Ga2Al2P3As (Pm), under uniaxial strain of +3.6% in the [100] direction, other dimensions fixed / PET-MAD-S 1.6 (machine-learned potential) / strain energy 11.78 meV atom⁻¹ / uniaxial stress (+ tensile, − compressive) 4.874 GPa
ScInGa2O6 (P-3m1), -2% biaxial strain in the (10-10) plane / MACE-MPA-0+D3(BJ) (machine-learned potential) / strain energy 7.449 meV atom⁻¹ / mean in-plane stress σ∥ (positive = tensile) -5.289 GPa